Simulation summary

crystal & space group & system & method & remark & result \\
\hline
(010)-oriented monoclinic Zn$_{4}$HgSeTe$_{4}$ surface & Cm & t$_{film}$ = 4.3 Å & r²SCAN+rVV10 & - & ionization energy 5.63 eV \\
ZrS$_{2}$Br$_{2}$ & - & chlorine incorporated on the bromine sublattice (Cl$_\text{Br}$) in a sheet, dopant: Cl, 25% & r²SCAN+D3(BJ) & doubtful: the result may have an error that comes from the set-up or the analysis & electron affinity (EA) 4.56 eV \\